{"compound": "a-InGaZnO₄ at a low density of 4.75 g/cm³", "system": "O atom (bonded to 1 In, 1 Ga and 1 Zn; to 2 In, 1 Ga and 1 Zn without the defect; 3.53 Å from the defect) at an O vacancy holding two H (charge 0; as two H on metals; the missing O was bonded to 2 In and 1 Zn; nearest metals In at 2.1 Å, In at 2.5 Å, Zn at 2.5 Å, Zn at 2.6 Å and Zn at 3.7 Å)", "method": "LAK on r2SCAN geometries", "remark": "such values missed their lab check; a learned potential made the glass", "NQCC C_Q for ¹⁷O [MHz]": 3.88}